DFT results

Q: What does HSE06 give for a Cl-for-O substitution in monoclinic zirconium oxide?
A: The transition level above valence band (+1/0) is 4.86 eV, the transition level below conduction band (+1/0) is 0.35 eV, the transition level above valence band (0/-1) is 5.10 eV and the transition level below conduction band (0/-1) is 0.11 eV.

Task: estimate the HSE06 result for a Co-for-Zn substitution in AlZn2CuTe4 (space group I-42m).
Answer: transition level above valence band (0/-1) 1.36 eV and transition level below conduction band (0/-1) 0.90 eV